Calculations on the (11-20) surface of Al2AsSb (P3m1) (6.3 Å film) with PBEsol yield an E_surf of 0.62 J/m². Calculations on a (100) slab of Ga₂AsCl (No. 31) (d_slab = 4.0 Å) with r²SCAN yield an ionisation energy of 5.46 eV.